Computed values

| formula | symmetry | case | theory | remark | result |
|---|---|---|---|---|---|
| beta-Si$_3$N$_4$ (0001) surface, 6.0 NH$_2$/nm² + 6.0 NH/nm² | - | reaction Cr(CO)6 → Cr(CO)5* + CO (neutral ligand's displacement), 1.50 nm² simulation cell | ωB97M-V//r2SCAN+rVV10 | not checked against measurements | precursor-state adsorption energy before reaction (negative = bound) -0.45 eV; energy change on going from the separated reactants to the separated products 0.21 eV; reaction energy to the adsorbed product state, referenced to the separated reactants, before desorption 0.13 eV; product desorption energy 0.08 eV |
| bare aluminum (111) substrate | - | band of the rock of CH3 bonded to N (the highest in wavenumber of 4 such; one mode per cell) at the reacting site after the step SiMe3(NMe2) → SiMe3* + NMe2*, slab model with a cell area of 1.1 nm² | rev-vdW-DF2 | not checked against measurements; the product may have lower forms | out-of-plane IR intensity per cell 3.2 km/mol |
| hydroxylated hexagonal La2O3(0001), with 10.0 OH per nm² | - | surface O atom (bonded to H and 2 La, and to Zr of the adsorbate; level with the adsorbate-free surface's top heavy atom) beside the adsorbed product of the step O-Zr(NMe2)3* + H2O → O-Zr(NMe2)2(OH)* + HNMe2 (earlier: Zr(NMe2)4 binds at O-H and loses NMe2 as HNMe2), coverage 0.83 per nm² | r2SCAN on r2SCAN+rVV10 geometries | one of several forms of this termination; the surface is metastable, as it has a lower form; the product may have lower forms; a little less sure, as it converged slowly | final-state partial charge on O from Bader analysis, including the charge of the core hole -0.86 e |
| Pt | Fm-3m | step along [011] on the (100) surface, unreconstructed, one layer high, from the vicinal (11 -1 1) surface with terraces 15.2 Å wide | LDA on rescaled PBEsol geometries | rough, as it depends on the slab's thickness; such dipoles came out smaller than the few measured ones | dipole moment per step-edge period μ$_{step}$ (positive for a work function decrease) 0.062 D |
| OH-terminated α-cristobalite SiO$_2$(101) with 4.9 single Si-OH groups per nm² | - | band of the umbrella of CH3 bonded to Si (3 modes per cell) at the reacting site before the step O-SiMe3* + Si2Cl6 → O-Si(SiCl3)Cl2* + SiMe3Cl (earlier: SiMe3(NMe2) binds at O-H and loses NMe2 as HNMe2; SiCl3 = trichlorosilyl), slab model with a cell area of 1.6 nm² | r2SCAN+rVV10 | such values missed their lab check in r2SCAN+rVV10 | intensity-weighted mean harmonic frequency 1272 cm^-1; ν̃_harm with H replaced by ²H 1013 cm^-1 |
| the reaction Al(N(CH3)2)3* → Al(N(CH3)2)2* + N(CH3)2* on Al-terminated θ-CuAl2(001) precovered with 2.2 dmap per nm² | - | 1.83 nm² cell, dmap: 1-dimethylamino-2-propoxide | r2SCAN+rVV10//rev-vdW-DF2 | the same calculation in rev-vdW-DF2 missed its lab check on clean surfaces' barriers; the layer rearranges into a higher form than its reference, and a lower one may exist; the surface itself rearranges | E$_{TS}$ − E$_{IS}$, with the adsorbed reactant as initial state 1.59 eV |
| amorphous In2O3 | - | In atom (bonded to 5 O; to 4 O without the defect; 2.84 Å from the defect) at interstitial H (charge -1; as a hydroxyl; nearest metals In at 2.6 Å, In at 2.7 Å, In at 2.8 Å, In at 2.8 Å and In at 2.9 Å) | DFT (r2SCAN) | such values missed their lab check, which had only other elements; a learned potential made the glass; metals trap two of the electrons, and in HSE06 such forms are almost never as stable as charge +1; includes a lasting rearrangement of the glass | ¹¹⁵In NMR quadrupolar coupling parameter C_Q -170 MHz; EFG tensor asymmetry 0.52 |
| unsupported (011) nanosheet comprising 8 cationic layers of orthorhombic Pca21-HfO$_2$ | - | P ∥ c, 3 H$_2$O(ads) per face and 1 H⁺ transferred (+ face → − face) per 37 Å² cell | r2SCAN+rVV10 | not checked against measurements; the bare film is only metastable; some molecules are loosely bound and turn easily; sensitive to the arrangement of H | ionisation energy change ΔIE from the bare film (bulk band-edge reference, two-face average) 0.24 eV |
| p(2×2)-O/Ir(111) (0.25 ML, fcc hollow) | - | Al atom (bonded to 3 H and N) of intact adsorbed AlH3(NMe3), surface coverage 0.98 nm⁻² | RPBE ΔSCF on r2SCAN+rVV10 geometries | not checked against measurements; at best metastable, as a reacted form is lower | core-level Al 2p3/2 binding-energy shift (relative to Al bonded to 3 H and N in gaseous AlH3(NMe3), after adding the adsorbate-free surface's work function) -0.86 eV |
| RuCp2 adsorbed on fluorinated anatase TiO2(001), with 4.7 terminal F per nm² | - | associative (non-dissociative) adsorption at 0.78 nm⁻² | r2SCAN+rVV10 | the real surface's reconstruction is left out | substrate deformation energy E$_{def}$,sub 0.67 eV; molecular deformation energy on adsorption 0.06 eV; interaction energy between the distorted adsorbate and distorted surface -1.58 eV; non-local dispersion part of the adsorption energy -0.52 eV |
| OH-bearing amorphous Al$_2$O$_3$ in reconstructed form, with HF added at 5.4 per nm² | - | recoil ejection of AlF2 from the surface, outward-normal kick to the whole AlF$_2$ group, 2 Al-O and 1 Al-F bonds to the surface, Al 1.29 Å below the highest atom, 1.11 nm² cell, 0 K | DFT (r2SCAN) | a learned potential made the glass | mean length of its Al–O bonds with the surface prior to the kick 1.91 Å; d(Al–F) for the bond to the surface before the kick 1.79 Å; group-internal mean Al–F bond length, pre-kick 1.72 Å; Σq_Bader of the group before the kick 0.83 e; initial Bader charge of the Al recoil atom 2.53 e; mean Bader charge on the bonded F neighbors before the kick -0.88 e |
| tungsten carbide (WC) | No. 187 | Cl$_\text{i}$, alternative low-energy site, Cl kicks out a host C atom and occupies its site, coordinated by 6 W and 9 C, 0.05 Å from the nearest ideal C position, with host C displaced off-lattice | RPBE on rescaled r2SCAN geometries | not checked against measurements; the small cell strains the interstitial, raising its energy | energy relative to the most stable r2SCAN site (Cl with 6 W and 9 C neighbors, host C displaced off the lattice sites) excluding zero-point energy 0.13 eV |
| monoclinic ZrO$_2$(-111) hydroxylated to 4.5 bridged OH groups/nm² | - | Al atom (bonded to O and 2 C, and to O of the surface) of intact adsorbed AlMe2(OiPr), surface coverage 0.75 nm⁻² | PBEsol ΔSCF on r2SCAN+rVV10 geometries | its lab check passed, but had no case like this; its calibration, in a metal, may not carry over; a bond of the surface opens | Al 2p3/2 binding energy (referenced to the vacuum level of the adsorbate-free surface, calibrated to one measured line) 77.72 eV |
| polar Pca2₁ phase of ZrO$_2$ with 6.25 cat.% Ca and 12.5 cat.% Ta | - | no applied stress, one SQS realization with cell contents Zr$_{26}$Ta$_4$Ca$_2$O$_{64}$ | DFT-PBEsol | - | average low-frequency dielectric constant at constant strain 28.4; clamped static relative permittivity along a (long axis) 23.4; clamped static relative permittivity along b 32.9; static relative permittivity ε$_r$ along the polar c-axis at constant strain 28.8 |
| the reaction HCN* → CH* + N* on Al/Sc-terminated Al3Sc(111) precovered with 12.1 N per nm² | - | 1.16 nm² cell | optB88-vdW//rev-vdW-DF2 | the same calculation in rev-vdW-DF2 missed its lab check on clean surfaces' barriers; the surface itself rearranges; the layer rearranges into a higher form than its reference, and a lower one may exist; the layer rearranges into a lower form than its reference; the layer has a lower arrangement that the search missed; may include a further rebuilding of the surface | reverse E$_a$ relative to isolated adsorbed products 2.52 eV |
| amorphous In-Ga oxide (In:Ga = 1:5) | - | O atom (bonded to 3 Ga; 3.50 Å from the defect) at interstitial H (charge -1; as a hydroxyl; nearest metals In at 2.5 Å, Ga at 2.6 Å, Ga at 2.6 Å, In at 3.0 Å and Ga at 3.2 Å) | HSE06 on r2SCAN geometries | such values missed their lab check; a learned potential made the glass; metals trap two of the electrons, and in HSE06 such forms are almost never as stable as charge +1 | C_Q(¹⁷O) 5.00 MHz |
| clean Si(111)-(2×2) adatom surface | - | band of the antisymmetric deformation of SnH3 bonded to Si (2 modes per cell) at the reacting site after the step SnH4(g) → SnH3* + H* (at an adatom and the nearest rest atom (bare Si and bare Si)), slab model with a cell area of 1.5 nm² | r2SCAN+rVV10 | not checked against measurements; the product may have lower forms | out-of-plane IR intensity per cell 0.0 km/mol |
| single Rh atom adsorbed at the B step edge (triangular microfacet) of Hf(0001) | - | - | transition-state theory on r2SCAN+rVV10 with PBEsol's prefactor | this method missed its lab check on barriers; the program warned about an electronic state; the slab's magnetism may be an artefact | hopping rate per path for step descent at 25 °C 7.4e-17 s⁻¹; hopping rate per path for step descent at 100 °C 4.1e-11 s⁻¹; hopping rate per path for step descent at 250 °C 0.00014 s⁻¹; hopping rate per path for step descent at 400 °C 0.61 s⁻¹ |
| hexagonal boron nitride | - | V$_\text{N}$-Mg$_\text{B}$ complex, at the measured lattice, charge +1, spin 1/2, about Cs symmetry, nucleus: N with 3 B at 1.46 to 1.49 Å, 2.5 Å from the atom with the most spin, mean of 2 alike | hybrid DFT (HSE06) | - | N$_p$↑ − N$_p$↓ in the atom's PAW sphere 0.005 electrons |
| bare bixbyite Y$_2$O$_3$(111) surface | - | ligand transfer O* + CCl4 → O-CCl3* + Cl*, which hands Cl to a top Y atom (originally bonded to 5 O), in-plane supercell area: 1.94 nm2 | transition-state theory on rev-vdW-DF2//r2SCAN+rVV10 | not checked against measurements; a lower path may exist; the ligand ends on another atom | log10 of the surface reaction rate constant in s⁻¹ at 150 °C, from the adsorbed state 7.9; log10 of the surface reaction rate constant in s⁻¹ at 250 °C, from the adsorbed state 9.0; log10 of the surface reaction rate constant in s⁻¹ at 350 °C, from the adsorbed state 9.7 |
| polar Pca2₁ phase of HfO$_2$ with 6.25 cat.% La and 6.25 cat.% V | - | stress-free, one Hf$_{28}$La$_2$V$_2$O$_{64}$ SQS, homogeneous ferroelectric reversal along the tetragonal-mediated path | r2SCAN+rVV10 | the tetragonal structure is distorted | mean anion displacement relative to the cations 0.477 Å; Z* of an anion averaged over its travel -1.94 e |
| amorphous InGaZnO$_4$ with a surface OH density of 6.9 nm⁻² | - | band of the Mo-O stretch of OH bonded to Mo (mixed with the bend of OH bonded to Ga; Mo-O stretch of O bonded to Ga and Mo; one mode per cell) at the reacting site after the step O-MoO2Cl* + H2O → O-MoO2(OH)* + HCl (earlier: MoO2Cl2 binds at O-H and loses Cl as HCl), slab model with a cell area of 1.2 nm² | rev-vdW-DF2 | not checked against measurements; one small patch, and a learned potential made the glass; the product may have lower forms | out-of-plane IR intensity per cell 0.2 km/mol |
| amorphous ternary oxide containing indium and zinc in a mole ratio of 2 to 1 | - | Zn atom (neighbours O at 1.92, 1.93 and 1.94 Å; nearest metal In at 2.83 Å; 2.1 Å from the defect) at an O vacancy (charge +2; the missing O was bonded to 2 In and 2 Zn; nearest metals Zn at 2.1 Å, In at 2.4 Å, Zn at 2.5 Å, In at 2.7 Å and In at 3.2 Å) | LAK ΔSCF on r2SCAN geometries | not checked against measurements; a learned potential made the glass; without the cell's charged background, about 0.2 eV higher per unit of positive charge | Zn 2p chemical shift in binding energy, referenced to the average of all Zn sites in the defect-free film 0.73 eV |
| otherwise clean silicon (001)-(2×1) surface | - | reaction F* + H* → HF(g) (recombinative desorption) at facing atoms of two dimer rows (Ge-F and Ge-H), 2.36 nm² simulation cell | transition-state theory on rev-vdW-DF2//r2SCAN+rVV10 | r2SCAN+rVV10 missed its lab check on barriers; a state with two lone dangling bonds may have a lower, spin-polarized form | log10[k(400 °C)/s⁻¹] 3.8; log10[k(600 °C)/s⁻¹] 6.0; log10[k(800 °C)/s⁻¹] 7.5; log10[k(1000 °C)/s⁻¹] 8.4 |